compound; case; method; remark; segregation energy from the same sort of site in bulk RuAl (negative if bound) at the most stable site [eV]
Ag substituting for Al at the Σ3 (112)[1-10] symmetric tilt grain boundary in CsCl-type RuAl; 1.15 solute atoms per nm²; RPBE; "not checked against measurements; a lower, rearranged form isn't counted"; -0.59